Calculated properties

HfS8Ti2Zr (space group Cmm2), -1% isotropic strain within the (001) plane by GGA-PBE → longest distance from S to its first shell of neighbours 2.575 Å, strain normal to the (001) plane 0.821 %
Ge4STe3 (space group Pm), +1.5% biaxial strain in the (010) plane by r2SCAN+rVV10 → longest distance from S to its first shell of neighbours 2.544 Å, strain normal to the (010) plane -0.712 %
CuOSY (space group Pmm2), +2.4% isotropic strain within the (001) plane by GGA-PBEsol → longest distance from S to its first shell of neighbours 2.369 Å
AgAuS (space group Fddd) by GGA-PBEsol → longest distance from S to its first shell of neighbours 2.307 Å